First-principles data

Q: What does HISS give for interstitial silver near the interface between amorphous HfO2 and the underlying amorphous InGaZn4O7 (3.7 Å past interface 2 into the amorphous InGaZn4O7, for q = +5 bound to 4 O, for q = +1 bound to 3 O + 3 Zn) (remark: one site in one model; a metastable level in HSE06; the glass itself may hold the carrier; includes a wider rearrangement of the stack; the defect moves or rebonds away from this site; its depth differs with its charge)?
A: The thermodynamic transition level ε(+2/+1) relative to the valence band maximum of amorphous InGaZn4O7 is 0.98 eV.